At the HSE06 + one-dimensional multiphonon theory level, H_{i} in α-quartz silica (total magnetization (μB): 1 for q = 0, 0 for q = -1) (remark: one charge is never the lowest (negative U); one vibration describes it poorly; from an extrapolated curve; other routes probably dominate; such values missed their lab check badly, and real capture can be far faster) shows a direct multiphonon hole capture cross-section at 300 K, charge state -1 of 2.1e-20 cm², a direct multiphonon hole capture cross-section at 150 K, charge state -1 of 2.5e-20 cm², a direct multiphonon hole capture cross-section at 450 K, charge state -1 of 3.5e-20 cm², a hole capture coefficient C_p at 300 K by direct multiphonon capture, initial charge state -1 of 1.2e-13 cm³/s and an apparent activation energy E_σ for hole capture at charge -1, from the cross-section near 300 K of 0.01 eV.

At the r²SCAN + one-dimensional multiphonon theory with HSE06 coupling level, Mg_{Si} in 4H-silicon carbide (Si_k site, net magnetic moment 2 μB when the charge is 0 and 1 μB when it is -1) (remark: from an extrapolated curve; such values missed their lab check badly, and real capture can be far faster) shows a direct multiphonon hole capture cross-section at 300 K, charge state -1 of 2.5e-14 cm².

At the r²SCAN + one-dimensional multiphonon theory with HSE06 coupling level, N_{O} in InGaZnO4 (IGZO) (space group P2/m) (cation-ordered cell, O site with 2 Ga + 2 Zn neighbours and average bond length 2.03 Å, M = 1 μB at charge 0, M = 0 μB at charge -1) (remark: other routes probably dominate; near or past the s-wave limit, so it only shows fast capture; depends on where the coupling is taken; such values missed their lab check badly, and real capture can be far faster) shows a direct multiphonon hole capture cross-section at 300 K, charge state -1 of 3.6e-14 cm².

According to HSE06 + one-dimensional multiphonon theory, Si on Hf's site in monoclinic HfO2 (space group P21/c) (net spin 1 μB at charge +1 and 0 μB at charge 0) (remark: the host also self-traps holes; from an extrapolated curve; near or past the s-wave limit, so it only shows fast capture; such values missed their lab check badly, and real capture can be far faster) has a direct multiphonon hole capture cross-section at 300 K, charge state 0 of 2.3e-15 cm², a direct multiphonon hole capture cross-section at 150 K, charge state 0 of 1.9e-15 cm², a direct multiphonon hole capture cross-section at 450 K, charge state 0 of 2.5e-15 cm², a hole capture coefficient C_p at 300 K by direct multiphonon capture, initial charge state 0 of 1.5e-08 cm³/s and an apparent activation energy E_σ for hole capture at charge 0, from the cross-section near 300 K of 0.01 eV.

According to HSE06 + one-dimensional multiphonon theory, N_{O} in monoclinic gallium(III) oxide (O sublattice position coordinated by 4 Ga atoms, mean separation 2.01 Å, total spin magnetization 1 μB (charge state 0), 0 μB (charge state -1), metastable state of the 0 defect) (remark: such values missed their lab check badly, and real capture can be far faster) has a direct multiphonon electron capture cross-section at 300 K, charge state 0 of 1.9e-17 cm², a direct multiphonon electron capture cross-section at 150 K, charge state 0 of 7.5e-18 cm², a direct multiphonon electron capture cross-section at 450 K, charge state 0 of 3.9e-17 cm², an electron capture coefficient C_n at 300 K by direct multiphonon capture, initial charge state 0 of 4.3e-10 cm³/s and an apparent activation energy for thermally activated electron capture, from σ_n(T) near 300 K, capture at charge 0 of 0.05 eV.

At the HSE06 + one-dimensional multiphonon theory level, Os_{Si} in beta-silicon nitride (total magnetization (μB): 2 for q = +2, 1 for q = +1) (remark: the spin is unsure; such values missed their lab check badly, and real capture can be far faster) shows a direct multiphonon hole capture cross-section at 300 K, charge state +1 of 1.2e-20 cm², a direct multiphonon hole capture cross-section at 150 K, charge state +1 of 8.4e-22 cm², a direct multiphonon hole capture cross-section at 450 K, charge state +1 of 4.1e-20 cm², a hole capture coefficient C_p at 300 K by direct multiphonon capture, initial charge state +1 of 1.4e-13 cm³/s and an apparent activation energy E_σ for hole capture at charge +1, from the cross-section near 300 K of 0.09 eV.

According to HSE06 + one-dimensional multiphonon theory, the V_{N}–Cd_{Ga} complex in wurtzite gallium nitride (total magnetization (μB): 1 for q = +1, 0 for q = 0) (remark: one charge is never the lowest (negative U); such values missed their lab check badly, and real capture can be far faster) has a direct multiphonon hole capture cross-section at 300 K, charge state 0 of 5.3e-16 cm², a direct multiphonon hole capture cross-section at 150 K, charge state 0 of 8.9e-16 cm², a direct multiphonon hole capture cross-section at 450 K, charge state 0 of 3.8e-16 cm², a hole capture coefficient C_p at 300 K by direct multiphonon capture, initial charge state 0 of 5.3e-09 cm³/s and an apparent activation energy E_σ for hole capture at charge 0, from the cross-section near 300 K of -0.02 eV.

At the DD-r²SCAN + one-dimensional multiphonon theory with HSE06 coupling level, In on Si's site next to a vacancy of Si in diamond cubic Si (space group Fd-3m) (net spin 2 μB at charge -1 and 1 μB at charge -2) (remark: it has rearranged away from the named sites; the spin is unsure; such values missed their lab check badly, and real capture can be far faster) shows a direct multiphonon electron capture cross-section at 300 K, charge state -1 of 2.1e-17 cm².